formula	space group	case	method	remark	result
CHOH* → COH* + H* on Al/Ir-terminated IrAl(110)	-	-	RPBE//rev-vdW-DF2	not checked against measurements	surface reaction energy ΔE, each adsorbate in its own cell -0.20 eV
Heusler LuCu2In	Fm-3m	-	r2SCAN with spin–orbit coupling	not checked against measurements	ρ₀ × λ, isotropic constant electron mean free path 13.8 ×10⁻¹⁶ Ω m²
SiH2I2 adsorbed on Si-terminated CoSi2(111) precovered with 4.0 (Cp) per nm²	-	1.49 nm² cell	optB88-vdW//rev-vdW-DF2	the same calculation in rev-vdW-DF2 missed its lab check on clean surfaces	adsorption energy ΔE_ads (exothermic negative) -0.73 eV
Ti(CH3)2Cp2 adsorbed on Al-terminated Al3Ti(110)	-	-	rev-vdW-DF2	this method missed its lab check; some starts fell apart, so it may be short-lived	adsorption energy ΔE_ads (exothermic negative) -0.65 eV; E_f [reference phases: Ti(s), CH4(g), H2(g)] 10.80 eV
a-In–Ga–Zn–O with cation ratio In:Ga:Zn = 4:2:3	-	H on metal at an O vacancy holding two H (charge +2)	LAK on r2SCAN geometries	such values missed their lab check, which had only other elements; a learned potential made the glass	average absolute value of C_Q(²H) across 6 sites 0.052 MHz; ²H quadrupole coupling e²qQ/h (C_Q), smallest magnitude among 6 sites 0.027 MHz; highest absolute value of C_Q(²H) across 6 sites 0.076 MHz; 1σ spread in the magnitude of C_Q(²H) across 6 sites 0.021 MHz
gaseous Mg(iPr)	-	name: isopropylmagnesium	ωB97M-V//ωB97X-D3(BJ)	not checked against measurements	electron affinity (adiabatic) 0.90 eV
ferroelectric orthorhombic hafnium oxide	-	interstitial Fe (Fe_{i}), most stable configuration on the diffusion path	HSE06	the supercell may bias an open shell's anisotropy; not checked against measurements	minimum principal component of the elastic dipole tensor for q = 0 (positive = expansive) 12.3 eV; intermediate eigenvalue of the elastic dipole tensor in charge state 0 (positive for lattice expansion) 13.4 eV; largest principal value of the elastic dipole tensor in charge state 0 (positive for lattice expansion) 16.6 eV
Rh(111) (clean surface)	-	ordered monolayer of the thiol C8H18S (R-SH → RS* + ½ H2, R = octyl), Γ = 4.02 molecules nm⁻², 1/cell	BEEF-vdW on rev-vdW-DF2 geometries	this kind of calculation missed its lab check; such changes were mostly too negative	work-function modification Δϕ due to the coating -1.44 eV
amorphous In-Ga-Zn oxide (In:Ga:Zn = 1:1:4)	-	Ga atom (bonded to 4 O; to 5 O without the defect; 1.98 Å from the defect) at an O vacancy (charge +2; the missing O was bonded to 1 In, 1 Ga and 2 Zn; nearest metals Ga at 2.0 Å, Zn at 2.1 Å, Zn at 2.6 Å, In at 2.7 Å and Zn at 3.2 Å)	r²SCAN	such values missed their lab check; a learned potential made the glass; includes a lasting rearrangement of the glass	C_Q(⁷¹Ga) 18.9 MHz; electric-field-gradient (EFG) asymmetry η 0.67
Hf0.5Zr0.5O2, polar orthorhombic phase (Pca21)	-	biaxially strained (+2%) (001) film, single Hf16Zr16O64 SQS, coherent polarization reversal through the tetragonal structure	r2SCAN+rVV10	not checked against measurements; the tetragonal structure is no minimum here, so the path may pass by others	activation barrier for ferroelectric switching 61.0 meV per formula unit; switched charge density along c divided by two (P_s) 46.0 μC cm⁻²
HF on the hydrogen-terminated diamond (111) surface (one H per top-layer C atom)	-	undissociated, 1.14 molecules/nm²	ωB97M-V//r2SCAN+rVV10	not checked against measurements	adsorbate binding energy E_b (more negative = stronger binding) -0.11 eV
Mo(CH3C(CH2)(CH3)N) adsorbed on Mo/Si-terminated tetragonal MoSi2(110)	-	-	rev-vdW-DF2	-	d_min(N–Mo), adsorbate N to surface Mo 2.29 Å; adsorbate C–H bond length 1.16 Å; C–C bond length in the adsorbate 1.53 Å; adsorbate Mo–N bond length 2.02 Å; adsorbate C–N bond length 1.48 Å
bare (110) face of tungsten	-	tetrakis(dimethylamido)hafnium adsorbed on a full inhibitor layer of hexanethiol (bound by HexSH → C6H13S* + ½ H2; 6.1 per nm²), slab cell with a surface area of 1.48 nm²	r2SCAN+rVV10	-	interatomic distance of the closest molecule–inhibitor hydrogen–hydrogen pair 2.28 Å; height of the precursor's Hf relative to the undisturbed layer's topmost non-H atom 4.4 Å; net QTAIM (Bader) charge of the adsorbed species 0.01 e
Si0.5Ge0.5(100)-(2×1), with one H on each dimer atom	-	etch step F2(g) → F (on a further Si and a further Ge) + F (on its neighbour Si), with the surface's Si-Ge parted (the first reaction of F2 near the Ge-Si dimer bond of (*Ge)2(*SiH)GeH), 1.22 nm² cell	r2SCAN+rVV10	this method missed its lab check on barriers; another bond may react more easily; no saddle was found; one random arrangement of the alloy	energy barrier from the start of the reaction path 0.00 eV
acid–base equilibrium [V(OH)(H2O)5]²⁺ ⇌ H⁺ + [V(OH)2(H2O)4]⁺ in aqueous medium	-	-	ωB97M-V/C-PCM//B3LYP-D4 with no outer waters and a literature proton hydration energy	the same calculation in ωB97M-V/SMD missed its lab check	−log₁₀ K_a (T = 25 °C) -3.5
gaseous SiHCl2	-	name: dichlorosilyl radical	CCSD(T)//ωB97X-D3(BJ)	-	adiabatic ionization potential 7.77 eV; electron affinity (adiabatic) 2.34 eV
CH2CNC* dissociation into CH2C* and CN* on the Co/Si-terminated CoSi(100) surface	-	-	harmonic transition-state theory on RPBE//rev-vdW-DF2	-	log10(k_f/s⁻¹) at 200 °C 3.7; log10(k_f/s⁻¹) at 300 °C 5.5; log10(k_f/s⁻¹) at 400 °C 6.7; common logarithm of the rate constant of the back reaction in s⁻¹ per site, at 300 °C and unit coverages 8.3
oxygen vacancy (V_O) in amorphous InGaZnO4 quenched at 3 K/ps	-	structure 8, 168 atoms per cell	HSE06 (relaxed in HSE06) + transition-state theory with r2SCAN prefactors	a learned potential made the glass; not checked against measurements; corrected for the glass's own relaxation	log D (base 10, D in cm²/s) at 100 °C with E_F pinned at the CBM and trapping in the 0 charge state -23.5; log D (base 10, D in cm²/s) at 200 °C with E_F pinned at the CBM and trapping in the 0 charge state -18.8; log D (base 10, D in cm²/s) at 300 °C with E_F pinned at the CBM and trapping in the 0 charge state -15.8; log D (base 10, D in cm²/s) at 400 °C with E_F pinned at the CBM and trapping in the 0 charge state -13.7
Br/Si(001)-(2×1), Br-covered everywhere but the reaction site	-	reaction SiH4(g) → SiH3* + H* (dissociative adsorption) at the two atoms of one dimer (bare Si and bare Si), lateral cell area of 2.36 nm²	transition-state theory on RPBE//r2SCAN+rVV10	r2SCAN+rVV10 missed its lab check on barriers	log10 of the number of barrier crossings per second per free site from the gas at 1 Torr, 400 °C -0.2; log10 of the number of barrier crossings per second per free site from the gas at 1 Torr, 600 °C 0.5; log10 of the number of barrier crossings per second per free site from the gas at 1 Torr, 800 °C 1.0; log10 of the number of barrier crossings per second per free site from the gas at 1 Torr, 1000 °C 1.3
lanthanum and scandium co-doped monoclinic HfO2 (P21/c) on 3.12% and 3.12% of cation sites respectively, with 1.56% of O sites vacant for charge compensation	-	unstressed, disorder represented by a single Hf30LaScO63 quasirandom cell	HSE06	not checked against measurements	mean high-frequency relative permittivity 4.24
MeCpH adsorbed on Ru(0001)	-	MeCpH: 1-methylcyclopentadiene	optB88-vdW//rev-vdW-DF2	the same calculation in rev-vdW-DF2 missed its lab check	adsorption energy ΔE_ads (exothermic negative) -2.25 eV; energy of formation from CH4(g) and H2(g) 4.19 eV
SiHI adsorbate on a Ni/Si-terminated NiSi(010) slab (bulk axes b < a < c)	-	-	r2SCAN+rVV10//rev-vdW-DF2	the same calculation in rev-vdW-DF2 missed its lab check	formation energy E_f with respect to gaseous SiH4, HI and H2 -2.30 eV
the reaction SiHBr* → SiBr* + H* on Si-terminated TiSi(210) (axes b < c < a)	-	-	rev-vdW-DF2	this method missed its lab check	activation barrier relative to the adsorbed reactant 0.48 eV
interstitial Rb in organosilicate glass (SiCOH) with a CH3/Si ratio of 2/3	-	charge: +1, configurational average over supercells	DD-PBE0 on r2SCAN geometries	not checked against measurements; the glass is a bond-switching model	E_m for migration 10 Å away from the lowest-energy site 0.85 eV
amorphous indium zinc oxide with an atomic In:Zn ratio of 5:1	-	O atom (bonded to 3 In; 2.67 Å from the defect) at interstitial H (charge -1; as H on metal; nearest metals In at 1.9 Å, In at 2.0 Å, In at 2.2 Å, In at 3.2 Å and Zn at 3.3 Å)	r²SCAN	such values missed their lab check; a learned potential made the glass; usually not the lowest form at this charge	NQCC C_Q for ¹⁷O 4.90 MHz; electric-field-gradient (EFG) asymmetry η 0.09
a shorted capacitor of polar (Pca21) Hf0.5Zr0.5O2 (001) between W(110) electrodes	-	8 cation planes thick, ordered alloy, bcc W strained to fit the film, abrupt single-domain model, polarization counted from cubic fluorite, with Ta in place of all the outermost cations and 1/2 O added for each outermost cation at its top interface, polarized toward the top interface, planes counted from the interface that the polarization points away from	r2SCAN+rVV10	not checked against measurements	cation–anion polar displacement along the film normal in cation plane 8 0.42 Å
F-covered InP(110) at a coverage of 8.2 F atoms/nm², starting from the clean surface	-	A = 1.47 nm² per surface cell	HSE06//r2SCAN+rVV10	a rebuilt layer, which a real surface needn't reach; r2SCAN+rVV10 missed its lab check on level shifts	vacuum potential energy step change from the unmodified surface, relative to the deep-slab potential 1.18 eV
a-In–Ga–Zn–O with cation ratio In:Ga:Zn = 2:3:1	-	In atom (neighbours O at 2.07, 2.13, 2.13, 2.19 and 2.48 Å; nearest metal Ga at 3.09 Å; 4.04 Å from the defect) at an O vacancy holding two H (charge +1; as H2; the missing O was bonded to 1 In, 2 Ga and 1 Zn; nearest metals Ga at 2.1 Å, Ga at 2.3 Å, In at 2.4 Å, Zn at 2.8 Å and Ga at 3.4 Å)	LAK on r2SCAN geometries	a learned potential made the glass; this form is never the stable one in HSE06	s contribution to the local spin moment in the PAW sphere 0.003 electrons; on-site p spin magnetisation within the PAW radius 0.000 electrons; d contribution to the atomic spin moment inside the PAW sphere 0.000 electrons
hexagonal cadmium sulfide	-	substitutional Hf impurity at the Cd site (Hf_{Cd})	r2SCAN+rVV10	-	Bader charge on Hf for defect charge state q = +2 2.20 e
gaseous Ir(N2)	-	name: (dinitrogen)iridium	ωB97M-V//ωB97X-D3(BJ)	not checked against measurements	vertical ionisation energy (VIE) 8.14 eV; adiabatic ionization potential 8.02 eV
Si(001) with an overlayer of Al2O3	-	O atom (bonded to 1 Si at 1.66 Å and 2 Al at 1.93 to 1.97 Å; 0.9 Å into the amorphous Al2O3 from the interface) in a stack	r2SCAN ΔSCF on HSE06 geometries	atoms' shifts narrowly missed their lab check; one small model of the interface	ΔBE(O 1s) vs. the amorphous Al2O3 interior mean -0.32 eV
Mo(CO)6* + O* → Mo(CO)5* + CO2* step on the (321) surface of Mo	-	-	r2SCAN+rVV10//rev-vdW-DF2	this method puts whole depositions too far uphill	surface reaction energy ΔE, each adsorbate in its own cell 0.04 eV